crystal & theory & energy ΔE above the quartz-type phase [kJ/mol per T] \\
\hline
SiO₂ with ATO topology at 355 K and 1.6 bar & PBE-D3(BJ) & 8.5 \\